Simulation summary

fcc Pb, (001) face, 14.8 Å thin film by PW91 (remark: doubtful: it includes the strain energy of another functional's geometry) → surface formation energy 0.29 J/m^2 [measured: Pb (Fm-3m): mean surface energy 0.56 J/m² (generally measured just below melting point)]
Al3Rh in P4/mmm, (110) face, 6.1 Å thin film by r²SCAN (remark: doubtful: it includes the strain energy of another functional's geometry) → surface formation energy 1.65 J/m^2
PdNiSi2 in P21/m, (010) surface, 3.4 Å film by GGA-PBE → surface formation energy 1.43 J/m^2
NiPtGeSi in P2_1, (100) face, 9.7 Å thin film by PET-OMat-S (machine-learned potential) → surface formation energy 0.69 J/m^2